r2SCAN gives Pd4Au3Al in I4/mmm (remark: metallic, and in good metals electrons carry most of the heat) a carrier thermal conductivity at room temperature according to the Wiedemann–Franz law of 110 W/m-K, a ratio of bulk to shear moduli (K/G) of 3.90, a longitudinal wave velocity of 4.06 km/s, a transverse elastic wave velocity vt of 1.78 km/s, an average speed of sound of 2.01 km/s, a ΘD of 239 K and a minimal lattice thermal conductivity (k_min) of 0.68 W/m-K.
r2SCAN predicts that Zr2Rh5Ga in Pbam has an imaginary part of the dielectric constant due to interband transitions at 3 eV of 25 and an imaginary part of the dielectric constant due to interband transitions at 5 eV of 11.
r2SCAN predicts that cubic YTiCo4 in F-43m has an average spin moment per Co atom including induced moments of 0.90 μB.
r2SCAN gives YAlS3 in Pnma a ⟨q_Bader⟩(Y) of 2.05 e, a ⟨q_Bader⟩(Al) of 2.37 e and a ⟨q_Bader⟩(S) of -1.47 e.